With DFT (r2SCAN), we obtain for TiPdS2 (R-3m) a volume per atom of 18.3 Å3/atom.
Calculations on PtK2Te2 (Immm) with DFT (PBE) yield a volume per atom of 33.7 Å3/atom.
Calculations on cubic Laves phase Cr2Nb with DFT (r2SCAN) yield a mass per unit volume of 7.92 g/cm3, an energy relative to the most stable decomposition products of 151 meV/atom, a cohesive energy of 4.32 eV atom⁻¹ and a Fermi-level density of states of 0.99 per eV per atom. Experiment gives it a density of 7.7 g/cm³.
Calculations on RbInSe2 (I4/mcm) (species: O2, start: crystal) with DFT (r2SCAN) yield a relative mass taken up as O2 in the first step of 6.7 %.
Calculations on Zn4NiCa5 (P-1) with DFT (r2SCAN) yield a volume per atom of 25.3 Å3/atom.
Calculations on IrZr2 (I4/mcm) with DFT (r2SCAN) yield a mass per unit volume of 10.19 g/cm3, a cohesive energy of 6.90 eV atom⁻¹ and a Fermi-level density of states of 0.97 per eV per atom.
Calculations on ReCs3O5 (Cmcm) with hybrid DFT (HSE06) yield a calculated Eg (direct) of 4.13 eV.
With HSEsol, we obtain for AlAgSi2P4 (I-42m) a magnetization M of 0.00 μB/atom.
Calculations on Co3TaB2 (P6/mmm) with DFT (PBE) yield a mass per unit volume of 10.63 g/cm3, an energy relative to the most stable decomposition products of 31 meV/atom, a cohesive energy of 6.38 eV atom⁻¹ and a Fermi-level density of states of 0.50 per eV per atom.
With DFT (PBE), we obtain for Ac2Cs3Cl9 (P321) a calculated Eg (direct) of 5.03 eV.
Calculations on CrAsO4 (P-42_1m) with r2SCAN+U yield an energy relative to the most stable decomposition products of 18 meV/atom.
With DFT (r2SCAN), we obtain for Be2Tc (P6_3/mmc) a calculated energy band gap of 0.00 eV.
With r2SCAN+rVV10, we obtain for Cu2NaKO4 (Pmmn) a modulus of elasticity in shear of 21 GPa and a modulus of elasticity of 56 GPa.
Calculations on Rh4As3Te5 (R3) with DFT (r2SCAN) yield a mass per unit volume of 8.53 g/cm3, an energy relative to the most stable decomposition products of 30 meV/atom, a cohesive energy of 3.98 eV atom⁻¹ and a Fermi-level density of states of 0.44 per eV per atom.
With r2SCANh, we obtain for CuLiO2 (C2/m) a calculated energy band gap of 1.81 eV.
Calculations on MgIrPdGa (F-43m) with DFT (PBE) yield a magnetization M of 0.00 μB/atom.